formula	symmetry	functional	ΔEf [eV atom⁻¹]
tetragonal La2MnCo3As4	P-4m2, No. 115	r²SCAN	-0.8
triclinic C12H19BO3	P-1, No. 2	r²SCAN+rVV10	-0.4
orthorhombic ScMgAg3	Cmcm, No. 63	r²SCAN	-0.2
tetragonal NpAgSb2	P4/nmm, No. 129	r²SCAN	-0.6
tetragonal Sc3Ru5Si2	P4/mbm, No. 127	r²SCAN	-0.7
monoclinic MnPt6Cu5	P2/m, No. 10	r²SCAN	-0.3
KCaLaCl6	P-31c	r²SCAN+rVV10	-2.7
trigonal BaCaCu2P2	P-3m1, No. 164	r²SCAN	-0.9
rhombohedral VSb3(PO4)6	R3, No. 146	r²SCAN+U	-2.2
trigonal Mg3Ni4Sn2	P-3m1, No. 164	r²SCAN	-0.2
tetragonal Yb8Ge3Sb5	I4/mmm, No. 139	r²SCAN+rVV10	-1.1
LiMg2Ir	Fm-3m	r²SCAN	-0.4
rhombohedral KLi2NpI6	R3, No. 146	r²SCAN+rVV10	-1.4
BaPdAuGaSn	P4/nmm	r²SCAN	-0.7
CaMnCl4	P2/m	r²SCAN+U+rVV10	-2.2
tetragonal BaNi2Zn9	I41/amd, No. 141	r²SCAN	-0.2